Calculated properties

gallium zinc oxide (amorphous, 1 Ga per 1 Zn), O atom (bonded to 1 Ga and 2 Zn; 3.98 Å from the defect) at an O vacancy (charge +2; the missing O was bonded to 2 Ga and 1 Zn; nearest metals Ga at 1.8 Å, Zn at 2.5 Å, Ga at 2.6 Å, Ga at 2.7 Å and Ga at 3.4 Å) by LAK on r²SCAN geometries (remark: such values missed their lab check; a learned potential made the glass; includes a lasting rearrangement of the glass) => quadrupole coupling C_Q of ¹⁷O -4.21 MHz
amorphous In-Ga-Zn oxide (In:Ga:Zn = 2:3:1), O atom (neighbours Ga at 1.80 Å (which has 5 O), In at 2.03 Å (6 O), In at 2.11 Å (6 O); 3.92 Å from the defect) at an O vacancy (charge 0; the missing O was bonded to 1 In, 1 Ga and 2 Zn; nearest metals Ga at 1.3 Å, Zn at 1.8 Å, Zn at 1.9 Å, In at 2.4 Å and In at 3.3 Å) by HSE06 on r²SCAN geometries (remark: such values missed their lab check; a learned potential made the glass; the sign means little, as η is near 1) => quadrupole coupling C_Q of ¹⁷O 4.04 MHz, field-gradient asymmetry η 0.78
indium gallium oxide (amorphous, 1 In per 5 Ga), O atom (bonded to 1 In and 2 Ga; 3.62 Å from the defect) at interstitial H (charge -1; as H on metal; nearest metals In at 1.8 Å, In at 2.0 Å, Ga at 2.8 Å, Ga at 2.8 Å and In at 3.2 Å) by LAK on r²SCAN geometries (remark: such values missed their lab check; a learned potential made the glass; usually not the lowest form at this charge; includes a lasting rearrangement of the glass) => quadrupole coupling C_Q of ¹⁷O 4.90 MHz
amorphous Ga2O3 (a-Ga2O3), O atom (bonded to 3 Ga; 2.78 Å from the defect) at an O vacancy (charge 0; the missing O was bonded to 3 Ga; nearest metals Ga at 1.4 Å, Ga at 1.7 Å, Ga at 2.3 Å, Ga at 3.3 Å and Ga at 3.4 Å) by LAK on r²SCAN geometries (remark: such values missed their lab check; a learned potential made the glass; includes a lasting rearrangement of the glass) => quadrupole coupling C_Q of ¹⁷O 4.91 MHz
amorphous InGaZnO4 generated with a cooling rate of 3 K/ps, O atom (bonded to 2 Ga and 1 Zn; 3.14 Å from the defect) at an O vacancy holding one H (charge -1; as H on metal; the missing O was bonded to 1 In, 1 Ga and 1 Zn; nearest metals Zn at 1.7 Å, In at 2.0 Å, Ga at 2.6 Å, Ga at 3.4 Å and Ga at 3.6 Å) by LAK on r²SCAN geometries (remark: such values missed their lab check; a learned potential made the glass; metals trap two of the electrons, and in HSE06 such forms are almost never as stable as charge +1; the sign means little, as η is near 1) => quadrupole coupling C_Q of ¹⁷O -4.12 MHz
indium zinc oxide (amorphous, 2 In per 1 Zn), O atom (bonded to 2 In and 1 Zn; 3.12 Å from the defect) at two interstitial H from a split H2 (charge 0; as one H on metal and a hydroxyl; the metals nearest to either H are Zn at 1.7 Å, In at 2.1 Å, In at 2.6 Å, In at 2.8 Å and In at 2.9 Å) by r2SCAN (remark: such values missed their lab check; a learned potential made the glass) => quadrupole coupling C_Q of ¹⁷O 5.29 MHz, field-gradient asymmetry η 0.64
amorphous Ga-Zn oxide (Ga:Zn = 5:1), O atom (bonded to 3 Ga at 1.84 to 1.89 Å), defect-free, quenched sample 6 by LAK on r²SCAN geometries (remark: such values missed their lab check; a learned potential made the glass) => quadrupole coupling C_Q of ¹⁷O 5.71 MHz
a-InGaZnO (In:Ga:Zn = 1:1:4), O atom (bonded to 4 Zn; 3.00 Å from the defect) at an O vacancy with one H 3.0 Å away (charge -1; as H on metal; the missing O was bonded to 1 In and 2 Zn; the metals nearest to the vacant site are In at 1.5 Å, Zn at 1.7 Å, Zn at 2.6 Å, Ga at 3.1 Å and Zn at 3.1 Å) by r2SCAN (remark: such values missed their lab check; a learned potential made the glass; metals trap two of the electrons, and in HSE06 such forms are almost never as stable as charge +1) => quadrupole coupling C_Q of ¹⁷O -1.87 MHz, field-gradient asymmetry η 0.54
amorphous In-Ga oxide (In:Ga = 2:1), O atom (bonded to 4 In; 3.48 Å from the defect) at interstitial H (charge -1; as H on metal; nearest metals In at 1.8 Å, In at 1.9 Å, In at 2.9 Å, In at 3.0 Å and Ga at 3.7 Å) by HSE06 on r²SCAN geometries (remark: such values missed their lab check; a learned potential made the glass; usually not the lowest form at this charge) => quadrupole coupling C_Q of ¹⁷O 1.70 MHz
a-InGaZnO (In:Ga:Zn = 5:1:3), O atom (bonded to 3 In and 1 Zn; 2.77 Å from the defect) at two interstitial H from a split H2 (charge 0; as one H on metal and a hydroxyl; the metals nearest to either H are Zn at 1.7 Å, Zn at 2.0 Å, In at 2.5 Å, In at 2.6 Å and In at 2.6 Å) by r2SCAN (remark: such values missed their lab check; a learned potential made the glass) => quadrupole coupling C_Q of ¹⁷O -1.58 MHz, field-gradient asymmetry η 0.44
a-InGaZnO (In:Ga:Zn = 1:2:1), O atom (bonded to 2 In and 2 Ga; 3.04 Å from the defect) at an O vacancy holding one H (charge -1; as H on metal; the missing O was bonded to 1 In, 1 Ga and 1 Zn; nearest metals In at 1.6 Å, Zn at 1.9 Å, Ga at 2.1 Å, Ga at 3.1 Å and Ga at 3.3 Å) by LAK on r²SCAN geometries (remark: such values missed their lab check; a learned potential made the glass; it may ionize in a larger cell; metals trap two of the electrons, and in HSE06 such forms are almost never as stable as charge +1; includes a lasting rearrangement of the glass) => quadrupole coupling C_Q of ¹⁷O 2.58 MHz
indium gallium oxide (amorphous, 1 In per 1 Ga), O atom (bonded to 1 In and 2 Ga; 2.52 Å from the defect) at an O vacancy holding one H (charge +1; as H on metal; the missing O was bonded to 3 Ga; nearest metals Ga at 1.7 Å, Ga at 2.0 Å, Ga at 2.3 Å, Ga at 3.3 Å and In at 3.5 Å) by HSE06 on r²SCAN geometries (remark: such values missed their lab check; a learned potential made the glass) => quadrupole coupling C_Q of ¹⁷O 6.11 MHz